Relaxed structures from a DFT study of the recoil ejection of OH from the surface of initially bare amorphous HfO2, then modified (added HF: 2.5 per nm²)

They can include metastable forms, forms that only their symmetry keeps from distorting, and reference structures, such as a clean host or a free molecule. Many lattices were held, and may come from another functional. Learned potentials proposed many of the starting structures, and made any amorphous part.

A slab (3 F, 9 H, 28 Hf and 59 O atoms), relaxed in r2SCAN with the first 49 atoms held:
99
Lattice="11.0452 0 0 -0.3012 10.8186 0 0 0 26.7" pbc="T T F"
H 3.936 6.808 2
O 4.147 7.473 2.655
H 0.503 1.544 3.021
H 2.618 3.776 3.006
O 1.034 0.885 3.479
O 1.971 3.436 3.627
H 6.892 8.544 3.691
O 1.544 9.102 3.869
O 9.528 8.735 4.065
Hf 3.057 7.979 4.209
H 4.377 10.627 4.22
O 2.018 6.307 4.3
O 4.565 9.685 4.311
O 6.901 8.257 4.61
Hf -0.088 9.996 4.559
O 10.165 4.413 4.75
Hf 2.333 1.742 4.914
O 4.261 1.958 4.916
Hf 1.026 4.792 4.981
H 6.879 6.044 4.958
O 9.872 0.572 5.287
O 6.962 5.309 5.578
O 7.571 2.533 5.751
Hf 8.725 8.243 5.782
O 1.72 0.124 5.932
Hf 5.617 9.168 6.042
O 1.548 3.061 6.13
Hf 8.717 4.309 6.109
O 3.958 7.954 6.117
Hf 5.618 2.347 6.356
O 9.403 6.454 6.389
O 10.53 9.066 6.431
O 5.564 0.263 6.567
Hf 8.797 1.012 6.78
O 7.66 9.826 6.836
O 0.983 5.385 6.872
O 5.046 4.194 6.951
O 6.887 7.56 6.973
O 9.74 2.813 7.215
Hf 6.206 5.764 7.69
O 1.466 8.172 7.661
Hf 0.733 10.249 7.7
Hf -0.152 6.857 7.828
Hf 0.517 3.438 7.92
O 7.726 4.499 7.956
O 4.279 2.079 8.061
O 6.846 1.814 8.203
Hf 3.387 7.977 8.179
O 5.192 9.052 8.168
O 9.947 0.192 8.263
O 4.184 6.148 8.342
O 0.969 1.494 8.363
Hf 5.169 0.329 8.647
O 10.312 5.051 8.626
O 2.766 10.192 8.573
Hf 7.378 8.695 8.744
Hf 4.058 3.965 8.826
O 9.397 8.097 8.844
O 2.064 4.032 9.144
O 6.771 6.863 9.402
O 6.71 10.445 9.491
Hf 7.417 3.166 9.592
O 5.811 4.366 9.623
O 0.418 9.905 9.733
O 0.423 6.85 9.935
Hf 10.743 1.061 9.997
O -0.042 3.149 10.24
O 3.004 8.111 10.239
O 8.823 1.763 10.335
O 4.439 0.105 10.542
O 3.833 2.738 10.582
Hf 10.313 5.136 10.609
Hf 2.238 10.105 10.744
O 8.326 4.713 10.787
Hf 10.143 8.597 10.782
O 6.435 1.849 10.897
O 7.824 8.66 10.932
O 1.524 1.208 11.073
Hf 1.927 3.301 11.074
Hf 7.809 0.203 11.158
O 3.322 5.227 11.158
Hf 7.481 6.568 11.217
Hf 1.948 6.836 11.374
O 9.526 10.492 11.35
O 9.5 6.816 11.627
O 0.877 5.01 11.831
Hf 4.727 1.57 11.911
O 0.979 8.609 11.852
O 6.047 6.184 12.475
O 3.391 0.003 12.674
O 6.418 0.221 12.744
F 5.56 3.372 12.827
Hf 4.451 5.102 12.797
O 3.058 3.042 12.917
F 3.124 6.814 13.085
H 5.871 10.272 13.277
H 2.759 0.106 13.397
H 2.738 3.025 13.829
F 4.078 4.939 14.676
